DFT results

TiSi2 [Fddd], Sn(Ti) by RPBE on r²SCAN geometries (remark: not checked against measurements) → solution energy (against bulk Sn and bulk Ti) 4.54 eV